ωB97M-V//ωB97X-D3(BJ) run on gaseous Se(vinyl), name: vinylselenium finished: Se 4p contribution to the hole orbital after ionisation without geometry relaxation = 96 %, √⟨r²⟩ of the orbital emptied upon vertical ionization = 1.4 Å
ωB97M-V//ωB97X-D3(BJ) run on gaseous SeHI, name: hydridoiodoselenium finished: Se 4p contribution to the hole orbital after ionisation without geometry relaxation = 60 %, I 5p contribution to the hole orbital after ionisation without geometry relaxation = 40 %, √⟨r²⟩ of the orbital emptied upon vertical ionization = 1.9 Å
ωB97M-V//ωB97X-D3(BJ) run on gaseous Se(NH2)(NEtMe), name: amido(ethylmethylamido)selenium finished: Se 4p contribution to the hole orbital after ionisation without geometry relaxation = 92 %, √⟨r²⟩ of the orbital emptied upon vertical ionization = 1.5 Å